Computed values

With r2SCAN meta-GGA, we obtain for a Ga(In) center in CaZnIn intermetallic in Pnma (1-in-8 replacement) a substitution energy of 0.03 eV.
With rev-vdW-DF2, we obtain for a Sb(As) center in ordered In₀.₂₅Ga₀.₇₅P₀.₇₅As₀.₂₅ in R3m (1-in-4 replacement) (remark: doubtful: it includes the strain energy of another functional's geometry) a substitution energy of 0.98 eV.
Calculations on a Sb(Te) center (10-fold site) in La₂STe₂ in Cmc2₁ (1-in-12 replacement) with PET-OMat-S+D3(BJ) (machine-learned potential) yield a substitution energy of 1.88 eV.
Calculations on B substituting for C in Cr23C6 in Fm-3m (1 in 6) with SCAN (remark: doubtful: it includes the strain energy of another functional's geometry) yield a substitution energy of -0.23 eV.
With r2SCAN meta-GGA, we obtain for a Zn(Hg) center in RhHg₂ intermetallic in P4/mmm (1-in-16 replacement) a substitution energy of -0.24 eV.
Calculations on a Co(Cu) center in Sc₄Rh₂AuCu intermetallic in R3̄m (1-in-4 replacement) with r²SCAN+rVV10 yield a substitution energy of 0.20 eV.
Calculations on a Hg(Zn) center (site 2 of 5) in CaYZn₁₀ intermetallic in Pmmm (1-in-20 replacement) with MS-B86bl (remark: doubtful: it includes the strain energy of another functional's geometry) yield a substitution energy of 0.01 eV.
With HSE06 hybrid DFT, we obtain for a S(O) center (site 5 of 7) in lanthanum titanium oxide LaTi₃O₇ in P2₁/m (1-in-28 replacement) a substitution energy of 3.77 eV.
With HSE06 hybrid DFT, we obtain for a Mo(Sc) center (site 1 of 3) in scandium hafnium nitride Sc₅HfN₆ in C2/m (1-in-15 replacement) (remark: doubtful: it includes the strain energy of another functional's geometry) a substitution energy of 3.65 eV.
Calculations on Pd substituting for Cu (site 2 of 3) in Co2NiCu3Al6 in Cm (1 in 9) with AM05 (remark: doubtful: it includes the strain energy of another functional's geometry) yield a substitution energy of -1.09 eV.
Calculations on a Cs(K) center (next to 6 Br) in K₅HBr₄ in I4/mmm (1-in-15 replacement) with WC (remark: doubtful: it includes the strain energy of another functional's geometry) yield a substitution energy of 0.15 eV.
With r2SCAN meta-GGA, we obtain for Se substituting for As in Li2ThAs2 in P-3m1 (1 in 18) (remark: doubtful) a substitution energy of -0.67 eV.
Calculations on a S(O) center (site 1 of 3) in hexagonal perovskite Ba₅Ta₄O₁₅ (1-in-15 replacement) with DFT-LDA (remark: doubtful: it includes the strain energy of another functional's geometry) yield a substitution energy of 4.24 eV.
Calculations on Cd substituting for Ga in ScRu2Ga2 in P4/mbm (1 in 12) with r²SCAN+D3(BJ)-ATM yield a substitution energy of 1.53 eV.
With r²SCAN+rVV10, we obtain for an Ir(Pt) center in yttrium platinum boride YPt₂B in P3₂12 (1-in-18 replacement) a substitution energy of 0.52 eV.
With r2SCAN meta-GGA, we obtain for Re substituting for Si in Lu2Si2O7 in C2/m (1 in 6) (remark: doubtful: two programs disagree under PBEsol) a substitution energy of 7.43 eV.
With r2SCAN meta-GGA, we obtain for a Ta(Sn) center in ordered CdSn₀.₅Si₀.₅As₂ in I4̄ (1-in-4 replacement) a substitution energy of 0.90 eV.
Calculations on a La(Ca) center (next to 3 Ba, 1 Ca and 4 Sr) in Ba₂Sr₂Ca₃ intermetallic in R3̄m (1-in-12 replacement) with OFR2 (remark: doubtful: it includes the strain energy of another functional's geometry) yield a substitution energy of 0.49 eV.
With r²SCAN+D3(BJ)-ATM, we obtain for a P(O) center (site 2 of 2) in 6H-BaRuO₃ in P6₃/mmc (1-in-18 replacement) a substitution energy of 4.49 eV.
With HSE06 hybrid DFT, we obtain for a Sn(Tl) center in CrVO4-type TlPO₄ (1-in-6 replacement) (remark: doubtful: it includes the strain energy of another functional's geometry) a substitution energy of -1.57 eV.
Calculations on a Ga(Cd) center in cadmium zinc oxide Cd₂ZnO₃ in Imm2 (1-in-10 replacement) with DFT (PBEsol) yield a substitution energy of -2.21 eV.
With r2SCAN meta-GGA, we obtain for a Ti(Sc) center in a sheet of scandium iodide ScI₃ (1-in-8 replacement) a substitution energy of 2.03 eV.
With r2SCAN meta-GGA, we obtain for Ti substituting for Nb in Nb2MoNi in P4/mmm (1 in 16) (remark: doubtful: the result may have an error that comes from the set-up or the analysis) a substitution energy of -0.65 eV.
With AM05, we obtain for Y substituting for Sr in SrAg4Zn in P3m1 (1 in 9) (remark: doubtful: it includes the strain energy of another functional's geometry) a substitution energy of 0.17 eV.